At the rVV10 level, the point defect P$_{S}$ (site 1 of 8) in MoS$_{8}$TaW$_{2}$ (Cm) (1 of 32 replaced) (remark: doubtful: it relaxed to a cell whose proportions differ from the given one's by over 8%) shows a substitution energy E$_{sub}$ of 1.8 eV. According to LDA, the point defect Pb$_{Ge}$ in L12 Fe$_{3}$Ge (1 of 8 replaced) (remark: doubtful: it includes the strain energy of another functional's geometry) has a substitution energy E$_{sub}$ of 2.6 eV. At the optB88-vdW level, the point defect Fe$_{Al}$ (site 1 of 2) in D022 tantalum trialuminide (1 of 27 replaced) (remark: doubtful: it includes the strain energy of another functional's geometry) shows a substitution energy E$_{sub}$ of 0.9 eV. According to r²SCAN+SOC, the point defect Ta$_{Y}$ (next to 10 Ga and 3 Ni) in Ga$_{4}$NiRuY$_{2}$ (Amm2) (1 of 8 replaced) has a substitution energy E$_{sub}$ of 1.9 eV. According to HSE06, the point defect Bi$_{Ge}$ (site 2 of 4) in Ge$_{3}$Si$_{2}$Sn (P$\bar{4}$m2) (1 of 12 replaced) has a substitution energy E$_{sub}$ of 1.5 eV. At the PBEsol level, the point defect Ga$_{Au}$ in AuPtRhTi (I$\bar{4}$m2) (1 of 8 replaced) shows a substitution energy E$_{sub}$ of -1.4 eV. At the PBEsol level, the point defect Te$_{P}$ (site 2 of 3) in AlGaNP (Cm) (1 of 9 replaced) shows a substitution energy E$_{sub}$ of 2.0 eV. At the r²SCAN+rVV10 level, the point defect Pb$_{Ge}$ in germanium difluoride (P2$_{1}$2$_{1}$2$_{1}$) (1 of 8 replaced) shows a substitution energy E$_{sub}$ of -1.4 eV. At the PBEsol level, Ni substituting for Au (14-fold site) in Ca4Au3Sb (I4/mmm) (1 in 12) shows a substitution energy E$_{sub}$ of 2.0 eV. At the r2SCAN level, the point defect Re$_{Ga}$ in digallium pentatelluride (I4/m) (1 of 8 replaced) shows a substitution energy E$_{sub}$ of 3.5 eV. At the PET-OMat-S (machine-learned potential) level, the point defect Al$_{Pt}$ in a sheet of HfPtS$_{6}$Sn (1 of 4 replaced) shows a substitution energy E$_{sub}$ of -1.2 eV. According to HSE06, the point defect Si$_{Ge}$ in Ge$_{2}$OSc$_{4}$ (I4/mmm) (1 of 10 replaced) (remark: doubtful: the cells may differ in a second way, such as a distortion that only some of them made, so their differences needn't come from the stated change) has a substitution energy E$_{sub}$ of 0.2 eV. At the HSE06 level, the point defect Si$_{Ge}$ (site 2 of 3) in Ge$_{4}$LaRh$_{2}$Y (C2/m) (1 of 16 replaced) shows a substitution energy E$_{sub}$ of 0.0 eV. At the rev-vdW-DF2 level, the point defect Se$_{As}$ in AsGa$_{3}$InP$_{3}$ (R3m) (1 of 4 replaced) (remark: doubtful: it includes the strain energy of another functional's geometry) shows a substitution energy E$_{sub}$ of -0.1 eV. According to HSE06, the point defect Co$_{Pt}$ in Al$_{5}$Pt (I4/mcm) (1 of 4 replaced) (remark: doubtful: it includes the strain energy of another functional's geometry) has a substitution energy E$_{sub}$ of 1.8 eV. At the PBEsol level, the point defect Te$_{S}$ (site 2 of 2) in ordered Cd$_{0.5}$Hg$_{0.5}$S (Pmc2$_{1}$) (1 of 16 replaced) shows a substitution energy E$_{sub}$ of 0.5 eV. According to r²SCAN+rVV10, the point defect Cd$_{Y}$ in F$_{5}$SrY (C2/c) (1 of 4 replaced) (remark: doubtful: it includes the strain energy of another functional's geometry) has a substitution energy E$_{sub}$ of 11.3 eV. According to PET-OMAD-S (machine-learned potential), N substituting for Se (next to 1 Ag, 2 Sc and 1 Zr) in ScAgZrSe4 (Imma) (1 in 32) has a substitution energy E$_{sub}$ of 0.8 eV. At the SevenNet-l3i5 (machine-learned potential) level, Nb substituting for W in W2B (I4/mcm) (1 in 16) shows a substitution energy E$_{sub}$ of -0.6 eV. According to PET-MAD-S 1.6 (machine-learned potential), the point defect Hg$_{Ga}$ (site 2 of 3) in Ca$_{2}$Ga$_{4}$SiZn$_{3}$ (C222) (1 of 12 replaced) has a substitution energy E$_{sub}$ of 0.4 eV. At the PBEsol level, the point defect Mg$_{Au}$ in Au$_{2}$Ti (I4/mmm) (1 of 18 replaced) shows a substitution energy E$_{sub}$ of 0.8 eV. At the LDA level, As substituting for Te (site 1 of 4) in HfZr2Se2Te4 (P1) (1 in 16) (remark: doubtful: it includes the strain energy of another functional's geometry) shows a substitution energy E$_{sub}$ of 0.5 eV. At the PET-OMat-S (machine-learned potential) level, Cd substituting for Pd in Fe12PtPd3 (Im-3m) (1 in 6) shows a substitution energy E$_{sub}$ of 1.1 eV. At the PBEsol level, the point defect Zn$_{Cd}$ in cadmium germanium nitride (I$\bar{4}$2d) (1 of 10 replaced) shows a substitution energy E$_{sub}$ of -0.6 eV.